Formula, Space group, Functional, Result
scandium(III) selenide, P-1, r²SCAN, electron density of states mass 3.3 m_e; effective density of conduction states at 300 K 1.5e+20 per cm³; distance to the next conduction band 0.09 eV; hole mass 0.55 m_e; hole density of states mass 0.85 m_e; effective density of valence states at 300 K 2e+19 per cm³
francium nickel aluminum fluoride FrNiAlF6, Imma, r2SCAN+U, volume 14.4 Å³/atom
La2Ag3Sn2, C2/m, r²SCAN, interband ε2 (3 eV) 11; interband ε2 (5 eV) 7.0
chromium vanadium telluride Cr3VTe8, P-1, r2SCAN+rVV10, states at the Fermi level 0.40 per eV per atom
Ba-Ag-Sn compound Ba2AgSn, P21/m, r²SCAN, formation energy -0.53 eV/atom
C22H38O6, P1, r2SCAN+rVV10, mean Bader charge (C) 0.23 e; mean Bader charge (H) 0.05 e; mean Bader charge (O) -1.14 e
In2HgTe2Se2, P1, r2SCAN+rVV10, energy above hull 10 meV/atom; cohesive energy 2.82 eV/atom; density 6.28 g/cm³; formation energy with spin-orbit coupling -0.471 eV/atom
cesium lithium yttrium sulfide CsLi3Y2S5, Cmcm, r²SCAN, hole mass (along c) 0.60 m_e; hole mass (along a) 1.5 m_e; hole mass (along b) 3.2 m_e